Simulation summary

When Ba6Gd2W3O18 (R-3) is calculated with r²SCAN (remark: the magnetic order is undecided), the maximum local magnetic moment is 6.81 μB, the saturation magnetic polarisation Js is 0.37 T and the lowest energy among non-FM spin configurations, referenced to FM is 0.0 meV per magnetic atom.
We ran r²SCAN on a (331)-oriented surface of cubic AlPt₆Sn (#225) and found that its surface energy γ is 1.78 J m-2.
When orthorhombic LaOTe₂ (#63) is calculated with r2SCAN+rVV10, the ΔEf is -1.99 eV/atom.
When tetragonal GaInTe₅ (#82) (temperature: 600, bands: hse06, carriers: electrons, doping: 19) is calculated with AMSET without the carriers' screening of phonons (r2SCAN's bands fitted to HSE06's, with spin-orbit coupling), the μe (AMSET, 600 K) is 51 cm² V⁻¹ s⁻¹, the electron mobility μe at 600 K along the second-highest-mobility axis (AMSET) is 38 cm² V⁻¹ s⁻¹, the Fröhlich scattering fraction for electrons in the impurity-free crystal at 600 K is 95 %, the Fröhlich scattering rate for electrons in the pristine material at 600 K is 95.7 per ps, the AMSET carrier mobility at an n-type doping level of 10¹⁹ cm⁻³ and T = 600 K is 46 cm² V⁻¹ s⁻¹ and the electron conductivity σn at 600 K (10¹⁹ electrons/cm³, AMSET) is 73 S/cm.